Calculated properties

CsBiCdCl6 (space group P312) was studied in r²SCAN+rVV10, where its energy above hull equals 36 meV/atom, its cohesive energy equals 2.95 eV/atom, its density equals 3.50 g/cm³ and its formation energy with spin-orbit coupling equals -1.507 eV/atom.
Within DFT-r2SCAN, KAgSeF6 (space group P312, trigonal) is found to have an energy above hull of 101 meV/atom, a cohesive energy of 3.18 eV/atom and a density of 3.53 g/cm³.